{"compound": "CoSi2 (cobalt disilicide)", "space_group": "Fm-3m", "system": "Pt impurity, rich conditions defined by equilibrium with the elemental solids or by vacancy formation energies falling to zero, other intermetallic or compound phases disregarded", "method": "RPBE on r2SCAN geometries", "remark": "the same calculation in r2SCAN missed its lab check; this route is in doubt", "Q (V_Si mechanism, equilibrium, Co-rich, from the most stable site) [eV]": 3.05, "equilibrium activation energy Q for diffusion via Si vacancies in the Si-rich limit, measured from its lowest-energy site [eV]": 5.08}
{"compound": "MoSi2 (molybdenum disilicide)", "space_group": "I4/mmm", "system": "Li impurity, rich conditions defined by equilibrium with the elemental solids or by vacancy formation energies falling to zero, other intermetallic or compound phases disregarded", "method": "r2SCAN", "remark": "this method missed its lab check; may not be converged with the cell's size; this route is in doubt", "Q (V_Si mechanism, equilibrium, Mo-rich, from the most stable site) [eV]": 2.82, "equilibrium activation energy Q for diffusion via Si vacancies in the Si-rich limit, measured from its lowest-energy site [eV]": 3.52}
{"compound": "TaSi2 (tantalum disilicide)", "space_group": "P6222", "system": "Ni impurity, rich conditions defined by equilibrium with the elemental solids or by vacancy formation energies falling to zero, other intermetallic or compound phases disregarded", "method": "RPBE on r2SCAN geometries", "remark": "the same calculation in r2SCAN missed its lab check", "Q (V_Si mechanism, equilibrium, Ta-rich, from the most stable site) [eV]": 2.27, "equilibrium activation energy Q for diffusion via Si vacancies in the Si-rich limit, measured from its lowest-energy site [eV]": 2.94}
{"compound": "TiSi2 (titanium disilicide)", "space_group": "Fddd", "system": "Zn impurity, rich conditions defined by equilibrium with the elemental solids or by vacancy formation energies falling to zero, other intermetallic or compound phases disregarded", "method": "r2SCAN", "remark": "this method missed its lab check", "Q (V_Si mechanism, equilibrium, Ti-rich, from the most stable site) [eV]": 2.33, "equilibrium activation energy Q for diffusion via Si vacancies in the Si-rich limit, measured from its lowest-energy site [eV]": 3.12}
{"compound": "WSi2", "space_group": "I4/mmm", "system": "dissolved In, rich limits set by the pure elements or spontaneous vacancies, ignoring other compounds", "method": "PBEsol on r2SCAN geometries", "remark": "the same calculation in r2SCAN missed its lab check; may not be converged with the cell's size; this route is in doubt", "Q (V_Si mechanism, equilibrium, W-rich, from the most stable site) [eV]": 2.30, "equilibrium activation energy Q for diffusion via Si vacancies in the Si-rich limit, measured from its lowest-energy site [eV]": 2.97}
{"compound": "NiSi (nickel monosilicide)", "space_group": "Pnma", "system": "Al impurity, rich conditions defined by equilibrium with the elemental solids or by vacancy formation energies falling to zero, other intermetallic or compound phases disregarded", "method": "r2SCAN", "remark": "this method missed its lab check; this route is in doubt", "Q (V_Si mechanism, equilibrium, Ni-rich, from the most stable site) [eV]": 2.19, "equilibrium activation energy Q for diffusion via Si vacancies in the Si-rich limit, measured from its lowest-energy site [eV]": 3.14}